DFT results

strontium palladium copper arsenide (Sr₂PdCu₃As₄) [P4̄m2]
functional: r²SCAN
interband ε2 (3 eV): 8.7
interband ε2 (5 eV): 7.5

Cu6AlSi [Pmm2]
functional: r²SCAN
interband ε2 (0.5 eV): 94
interband ε2 (0.75 eV): 50
interband ε2 (1 eV): 21
interband ε2 (1.25 eV): 11
interband ε2 (1.5 eV): 7.9
interband ε2 (2 eV): 4.5

La₂Au₄Zn₅ intermetallic [Fmmm]
functional: r²SCAN
interband ε2 (0.5 eV): 94
interband ε2 (0.75 eV): 60
interband ε2 (1 eV): 41
interband ε2 (1.25 eV): 33
interband ε2 (1.5 eV): 20
interband ε2 (2 eV): 17

scandium zirconium carbide (ScZrC) [C2/m]
functional: r²SCAN
interband ε2 (3 eV): 6.9
interband ε2 (5 eV): 8.2